First-principles data

Crystal  System  Method  Remark  Result
CH2CHCHC* on Al/Ni-terminated NiAl(110)  -  optB88-vdW//rev-vdW-DF2  the same calculation in rev-vdW-DF2 missed its lab check  formation energy (against CH4(g) and H2(g)) 4.96 eV
CH2CH2CH2C adsorbed on the Ir (211) facet  -  rev-vdW-DF2  this method missed its lab check  formation energy (against CH4(g) and H2(g)) 1.90 eV
SiICH2CHCH2–NiSi(010) adsorption system (nickel/silicon surface termination, Miller indices in the b < a < c setting)  -  RPBE//rev-vdW-DF2  the same calculation in rev-vdW-DF2 missed its lab check  formation energy (against CH4(g), SiH4(g), HI(g) and H2(g)) 1.47 eV
adsorbed Al atom on fcc-Al(111)  unreconstructed surface, larger 150-site supercell  r2SCAN meta-GGA  not checked against measurements  formation energy (against the bulk) 0.91 eV
substitutional N at the O site in amorphous InGaZnO4 quenched at 270 K/ps  O site with d(O–Zn) = 1.93 Å and d(O–In) = 2.06, 2.13 Å in the defect-free cell, εF at CBM, μ = ½E(N2) and ½E(O2)  HSE06 hybrid DFT  a learned potential made the glass; not checked against measurements, and a related check on crystals missed; one site in one model; includes a lasting rearrangement of the glass  formation energy (charge +1) 5.57 eV
chain-C6 adsorbed on Mo(110)  chain-C6: a chain of bare carbon atoms  optB88-vdW//rev-vdW-DF2  the same calculation in rev-vdW-DF2 missed its lab check  formation energy (against CH4(g) and H2(g)) 6.86 eV
CH3CH2C on Ni-terminated delta-Ni2Si(100) (axes b < a < c)  -  r2SCAN+rVV10//rev-vdW-DF2  the same calculation in rev-vdW-DF2 missed its lab check  formation energy (against CH4(g) and H2(g)) 2.62 eV
CHCHC adsorbed on the Ru (10-15) facet  -  r2SCAN+rVV10//rev-vdW-DF2  the same calculation in rev-vdW-DF2 missed its lab check  formation energy (against CH4(g) and H2(g)) 2.31 eV
cyclo[C(CCH3)CCHCHCH]* on Si-terminated NiSi2(111)  -  rev-vdW-DF2  this method missed its lab check  formation energy (against CH4(g) and H2(g)) 7.66 eV
one F atom replacing one O atom in amorphous In-Ga oxide (In:Ga atomic ratio 3:1)  O site with d(O–Ga) = 1.93 Å and d(O–In) = 2.14, 2.16, 2.27 Å in the defect-free cell, εF at CBM, μ = ½E(F2) and ½E(O2)  HISS  a learned potential made the glass; not checked against measurements; one site in one model  formation energy (charge +1) -0.51 eV; formation energy (charge -1) 1.23 eV
surface-bound Al(C2H5)Br on aluminum-terminated Al3Ta(110)  -  optB88-vdW//rev-vdW-DF2  the same calculation in rev-vdW-DF2 missed its lab check  formation energy (against Al(s), HBr(g), CH4(g) and H2(g)) -0.94 eV
RhCl on N-precovered Rh(111) (6.0 N/nm²)  periodic surface cell of 1.01 square nanometres  r2SCAN+rVV10//rev-vdW-DF2  the same calculation in rev-vdW-DF2 missed its lab check on clean surfaces; the layer has a lower arrangement that the search missed; the slab's lower magnetic state isn't used  formation energy (against Rh(s), HCl(g) and H2(g)) 0.08 eV; change in adsorption energy from the clean surface (positive if weaker) -0.03 eV